First-principles data

Compound & System & Method & Remark & E_seg,min (from a bulk Mo substitutional site, negative if bound) [eV] \\
\hline
iridium at the [1-10] tilt Σ3 (112) symmetric coincidence-site-lattice grain boundary in BCC Mo & solute coverage of one atom per 0.73 nm² & r2SCAN & this method missed its lab check & -0.57 \\